DFT results

crystal	case	functional	remark	mean H-O ICOHP (added H bonded to 1 O) [eV]	mean H-O bond order ICOBI (added H bonded to 1 O)
HCl/a-InGaZnO₄ (coverage 1.7 nm⁻², clean starting surface)	1.16 nm² cell	r²SCAN+rVV10	a rebuilt layer, which a real surface needn't reach; from a provisional projection; one patch of a glass that a learned potential made	-9.23	0.77
initially bare (110)-oriented rutile SnO₂ after a surface uptake of 7.0 × 10¹⁴ HCl/cm²	1.29 nm² cell	r²SCAN+rVV10	a rebuilt layer, which a real surface needn't reach; from a provisional projection; sensitive to the slab's thickness	-8.70	0.69
MgO(100) (initially clean) + 8.5 HF(ads) per nm²	1.41 nm² cell	r²SCAN+rVV10	a rebuilt layer, which a real surface needn't reach; from a provisional projection	-9.29	0.78
hydroxylated (0001) surface of wurtzite ZnO, bearing 5.6 bridging OH per nm², after uptake of 0.9 HCl per nm²	1.08 nm² cell	r²SCAN+rVV10	a rebuilt layer, which a real surface needn't reach; from a provisional projection; the polar slab has an unscreened field	-9.07	0.72
a rearranged form of bare β-Ga2O3(010), after adsorbing 14.6 H per nm²	1.37 nm² cell	r²SCAN+rVV10	a rebuilt layer, which a real surface needn't reach; from a provisional projection	-9.29	0.78
HF/a-HfO₂ (coverage 5.0 nm⁻², clean starting surface)	1.20 nm² cell	r²SCAN+rVV10	a rebuilt layer, which a real surface needn't reach; from a provisional projection; one patch of a glass that a learned potential made	-9.15	0.76
a rearranged form of amorphous SiO2 with OH, after adsorbing 0.7 HF per nm²	1.45 nm² cell	r²SCAN+rVV10	a rebuilt layer, which a real surface needn't reach; from a provisional projection; one patch of a glass that a learned potential made	-9.27	0.76
initially bare anatase TiO₂(101) surface at an adsorbed HBr coverage of 0.9 nm⁻²	1.16 nm² cell	r²SCAN+rVV10	from a provisional projection	-9.07	0.73